| Compound | Case | Method | Remark | Segregation energy from the same sort of site in bulk TiSi2 (negative if bound) at the most stable site [eV] |
|---|---|---|---|---|
| substitutional Cl (on Ti) at the (101) twin interface in Strukturbericht C54 TiSi2 | 1.24 solute atoms per square nanometre, a-axis shortest, c-axis longest | PBEsol | not checked against measurements | -0.34 |